First-principles data

According to HSE06 on r2SCAN geometries, an O atom (of a hydroxyl; neighbours In at 2.22 Å (which has 6 O), In at 2.29 Å (5 O), In at 2.40 Å (6 O); H at 0.972 Å; 0.97 Å from the defect) at interstitial H (charge -1; as a hydroxyl; nearest metals Zn at 2.6 Å, In at 2.6 Å, In at 2.7 Å, In at 2.8 Å and In at 2.8 Å) in amorphous oxide of In and Zn in the atomic ratio 5:1 (remark: such values missed their lab check; a learned potential made the glass; it may ionize in a larger cell; metals trap two of the electrons, and in HSE06 such forms are almost never as stable as charge +1; includes a lasting rearrangement of the glass) has a ¹⁷O quadrupolar coupling constant C_Q of -6.15 MHz and a quadrupole asymmetry parameter η of 0.19. According to HSE06, a Si dangling bond (backed by three Si, a centre of the Pb family) with added S near the interface of SiO2 on Si(001), model 3 (0.9 Å into the Si from interface 1) (remark: one site in one model; shallow levels aren't counted; a lower structure may be missing; the passivant also bonds to other atoms; its rebonding leaves an atom further out short of a bond) has a stable charge state at the Si VBM of 1 e and a stable charge state at the Si CBM of 0.00 e. At the ωB97X-D3(BJ) level, the gas-phase protolysis TaI5 + CH3CH2OH → Ta(CH3CH2O)I4 + HI shows a d(Ta-I) for the reacting bond of reactant 1 of 2.61 Å, a Ta–I Mayer bond order in the first reactant (reacting bond) of 1.26, a Ta partial charge in the first reactant (Hirshfeld scheme) of 0.34 e, a second reactant's reacting H–O bond length of 0.96 Å and a H–O Mayer bond order in the second reactant (reacting bond) of 0.98. At the r2SCAN+rVV10 level, the reaction Si2H6(g) → SiH3* + SiH3* (dissociative adsorption) at two top atoms that face each other across a trough (bare Si and bare Si) on otherwise H-covered Si(110) (1.25 nm² cell) shows a Si-Si distance at the transition state (a bond that the reaction forms, shorter of two) of 2.75 Å, a Si-Si distance at the transition state (a bond that the reaction forms, longer of two) of 2.96 Å, a d(Si–Si) at the TS (bond cleaved) of 2.44 Å and a minimum possible magnitude of the imaginary frequency at the saddle point of 271 cm-1. At the RPBE//rev-vdW-DF2 level, the reaction Ru(dmbd)(CO)3* + O* → Ru(CO)3* + CH3C(CH2)C(CH3)CH2O* on Ru(10-15) (dmbd: 2,3-dimethylbutadiene) (remark: the barrier may be far too high, as the path may not begin at the reactant's lowest pose) shows an activation barrier from reactants adsorbed at infinite separation of 1.88 eV. At the harmonic transition-state theory on r2SCAN+rVV10//rev-vdW-DF2 level, CH3CHCH3* → CH3CCH3* + H* on η2-CuAl(001) (Al/Cu-terminated, axis convention b < c < a) (remark: the same calculation in rev-vdW-DF2 missed its lab check on barriers) shows a log10 of the forward rate coefficient in s⁻¹ at 200 °C of -2.3, a log10 of the forward rate coefficient in s⁻¹ at 300 °C of 0.4, a log10 of the forward rate coefficient in s⁻¹ at 400 °C of 2.4 and a log10(k_rev/s⁻¹) at 300 °C, per site at unit coverages of 7.5. According to PBEsol on HSE06 geometries, Li_i–C_O in monoclinic gallium(III) oxide (charge 0, spin 1/2, on the O site with 4 Ga at a mean 2.01 Å, about C1 symmetry, nucleus: Ga with 3 O at 1.82 to 1.94 Å, 1 C at 1.92 Å and 1 Li at 2.33 Å, 1.92 Å from the atom with the most spin) (remark: this charge is never the stable one) has a spin-up minus spin-down electron count in the atom's Voronoi cell of 0.008 electrons. According to r²SCAN, N at a vacancy trap on the C sublattice of Ti2AlC in P6_3/mmc (N next to 6 Ti) has a N vibrational energy ħω (lowest of three modes, frozen host lattice) of 62 meV, an energy quantum of the second-highest of the three localised nitrogen vibrations with the host held fixed of 71 meV and a highest vibrational mode energy ħω of N (host atoms fixed) of 71 meV. At the r2SCAN+rVV10//rev-vdW-DF2 level, the reaction SiH2I* → SiH2* + I* on Co/Si-terminated CoSi2(110) (remark: the same calculation in rev-vdW-DF2 missed its lab check; the top lies below the separated reactants or products) shows an Ea from the adsorbed reactant of -0.04 eV. At the LC-ωPBE-D3(BJ)/SMD//B3LYP-D4 level, the Si-O acid hydrolysis step in wet etching of Al silicate with aqueous H3O⁺ (cluster model Si(OH)3-OAl(OH)2(H2O)) (3 further explicit waters, etchant at 1 mol/L, associative path) (remark: this method missed its lab check; the metal has fewer neighbors than in many solids, so may react far more easily than its film; the metal may hold too few waters; forms with a further bridge, which can be much lower, were left out) shows an overall free-energy barrier ΔG‡ (25 °C, largest climb from the reactants or any earlier minimum) of 68.5 kJ mol⁻¹ and a log₁₀(k_TST/s⁻¹) per bond (25 °C, [etchant] = 1 M) of 0.8. At the HSE06 level, an added O atom at a regular Si-Si bond near the Si4O5N2/Si(001) interface (0.1 Å into the amorphous Si4O5N2 from interface 2) (remark: one site in one model) shows a net spin moment of the cell at charge +1 of 1 Bohr magnetons, a d_min of the O atom (bond to Si, q = +1) of 1.715 Å, an IAO charge on the oxygen atom (q = +1) of -0.83 e and a largest atomic Hirshfeld spin population, on Si, charge state +1 of 0.37 Bohr magnetons. At the TASK level, O on C's site with added H near the interface of nitrided SiO2 on the polar faces of 4H-SiC (6.8 Å into the 4H-SiC from interface 1, the Si face, (0001), of 4H-SiC against nitrided SiO2) (remark: one site in one model; one charge is only metastable; the passivant doesn't stay bonded at the defect; the same calculation in HSE06 missed its lab check) shows an Et − Ev (+2/+1), 4H-SiC of -1.28 eV.